monoclinic LaTaO4 was studied in hybrid DFT (HSE06), where its calculated band gap equals 5.11 eV.
Within DFT (r2SCAN), Na2PdO2 (Immm) is found to have a net moment of 0.00 μB per atom.
double perovskite Sr2AlTaO6 (Fm-3m) was studied in derived from HSE06, and from the study of doping limits (r²SCAN, against HSE06's band edges), where its span between the two doping limits equals 3.72 eV.
Within r²SCAN+rVV10, LaTe3 (Cmcm) (no spin) is found to have a volume of 32.3 Å³ per atom.
PtGe15Te8Se8 (P1) was studied in r²SCANh, where its density equals 5.91 g/cm³ and its energy above competing phases equals 137 meV/atom.
Within r²SCAN+rVV10, KPtIn3 (I4mm) is found to have a volume of 26.6 Å³ per atom.
The (110) surface of TiMo8 (I4/mmm) was studied in DFT (r2SCAN), where its adsorption energy of whole H2 in r2SCAN equals -0.45 eV.
Interstitial Cu in Al2HfO5 (Cmcm) was studied in the study of a defect (r²SCAN, against HSE06's band edges), where its defect's formation energy in mid-gap, under the growth that favours it equals 1.75 eV and its mid-gap cost of interstitial Cu from its element equals 1.75 eV.